First-principles data

gas-phase reaction Si(CH3)3(OC(CH3)(CHC(CH3)(O))) → Si(CH3)3(OC(CH2)(CHC(CH3)(O))) + H by r²SCAN+rVV10//PBE0-D3(BJ) (remark: not checked against measurements) → ΔrH(298 K) 353.0 kJ/mol
gas-phase oxygen atom transfer reaction Pt(CH3)2 + N2O → PtO(CH3)2 + N2 by PBE0-D3(BJ)//ωB97X-D3(BJ) (remark: the same calculation in ωB97M-V missed its lab check on transition metals' reaction enthalpies) → ΔrH(298 K) -54.2 kJ/mol
gas-phase reaction AsMe3 + HF → AsMe2F + CH4 by ωB97M(2)//PBE0-D3(BJ) → ΔH_rxn at 298 K -55.5 kJ/mol
gas-phase reaction Rh(EtCp)(cod) → Rh(cod) + EtCp, cod: 1,5-cyclooctadiene by RPBE//PBE0-D3(BJ) (remark: not checked against measurements) → ΔrH(298 K) 294.9 kJ/mol
the gas-phase reaction Al(CH3CH(CH3)O)(CH3)2 → Al(CH3)3 + CH3CHO by PBE0-D3(BJ) (remark: not checked against measurements) → ΔrH(298 K) 179.9 kJ/mol, molar reaction entropy at 298 K, 1 bar 181 J/(mol K)
the gas-phase reaction LaMe3 + NH3 → LaMe2(NH2) + CH4 by PBE0-D3(BJ) (remark: not checked against measurements) → ΔH_rxn at 298 K -115.6 kJ/mol, ΔS of reaction at T = 298 K and p = 1 bar -6 J/(mol K)
the gas-phase reaction Si2H6 + H2O → SiH3(OH) + SiH4 by CCSD(T)//PBE0-D3(BJ) (remark: not checked against measurements) → ΔH_rxn at 298 K -84.4 kJ/mol
gas-phase reaction ZrCpCl3 → ZrCpCl2 + Cl by ωB97M-V//PBE0-D3(BJ) (remark: not checked against measurements) → ΔrH(298 K) 457.5 kJ/mol
the gas-phase reaction cyclo[C(CH2CH3)CH2CH2CH2CH2CH] → cyclo[C(CH2CH3)CHCH2CH2CHCH] + H2 by optB88-vdW//PBE0-D3(BJ) (remark: not checked against measurements) → ΔrH(298 K) 95.2 kJ/mol
protolytic elimination of HF from TiF4 + H2O2 to form Ti(OOH)F3 in the gas phase by CCSD(T)//ωB97X-D3(BJ) (remark: the same calculation in ωB97M-V missed its lab check on transition metals' reaction enthalpies) → ΔrH(298 K) 9.8 kJ/mol
the gas-phase protolysis PtCl2(CO)2 + N2H4 → Pt(NH2NH)Cl(CO)2 + HCl by ωB97M-V//ωB97X-D3(BJ) (remark: this method missed its lab check on transition metals' reaction enthalpies) → ΔrH(298 K) 54.9 kJ/mol, Gibbs free energy change for the reaction at 100 °C and 1 bar 60.4 kJ/mol, Gibbs free energy change for the reaction at 200 °C and 1 bar 61.8 kJ/mol, Gibbs free energy change for the reaction at 300 °C and 1 bar 62.9 kJ/mol, Gibbs free energy change for the reaction at 400 °C and 1 bar 63.8 kJ/mol
gas-phase reaction Zn(C2H5)Br → ZnHBr + C2H4 by RPBE//PBE0-D3(BJ) (remark: not checked against measurements) → ΔrH(298 K) 90.8 kJ/mol
abstraction reaction TaCl5 + SiCl3 → TaCl4 + SiCl4 in the gas phase by ωB97M-V//ωB97X-D3(BJ) (remark: this method missed its lab check on transition metals' reaction enthalpies; strong spin-orbit coupling is left out) → ΔrH(298 K) -122.7 kJ/mol, Gibbs free energy change for the reaction at 100 °C and 1 bar -121.1 kJ/mol, Gibbs free energy change for the reaction at 200 °C and 1 bar -120.5 kJ/mol, Gibbs free energy change for the reaction at 300 °C and 1 bar -119.8 kJ/mol, Gibbs free energy change for the reaction at 400 °C and 1 bar -119.0 kJ/mol
gas-phase reaction Al(CH3CH(CH2)CH3)2(CH3O) → Al(CH3CH(CH2)CH3)(CH3CHCH2)(CH3O) + CH3 by r²SCAN+rVV10//PBE0-D3(BJ) (remark: not checked against measurements) → ΔrH(298 K) 292.3 kJ/mol
gas-phase reaction Al(CH3CH(CH2)CH3)2(hfac) → AlH(CH3CH(CH2)CH3)(hfac) + CH3C(CH2)CH3, hfac: hexafluoroacetylacetonate by optB88-vdW//PBE0-D3(BJ) (remark: not checked against measurements) → ΔrH(298 K) 97.5 kJ/mol
gas-phase reaction BiH2(OiPr) → BiH3 + Me2CO by ωB97M-V//PBE0-D3(BJ) (remark: not checked against measurements) → ΔH_rxn at 298 K 38.7 kJ/mol, Gibbs energy change on reaction at 298 K and 1 bar -8 kJ/mol, Gibbs energy change on reaction at 500 K and 1 bar -40 kJ/mol, Gibbs energy change on reaction at 700 K and 1 bar -71 kJ/mol